crystal; space group; case; method; remark; ΔE_seg (site adjacent to the fault plane, nearest position, negative = segregation favored) [eV]
SiC (carborundum); F-43m; Ge_C at the ESF on the (111) plane, defect charge of 0; HSE06 on r²SCAN geometries; not checked against measurements; -0.022
Ru (ruthenium metal); P63/mmc; Ru-site Ir at the energy barrier top for 1/3[-12-10] shear on (10-10); RPBE on r²SCAN geometries; "not checked against measurements; the reference site may not be converged"; -0.010
Cu (copper); Fm-3m; Cu-site Y at the energy barrier top for 1/6[11-2] shear on (111); RPBE on r²SCAN geometries; not checked against measurements; -0.191